Simulation summary

Nb4W [I4/m], (001) biaxial strain, ε = +1.5% | PBEsol+SOC | theoretical bandgap 0.00 eV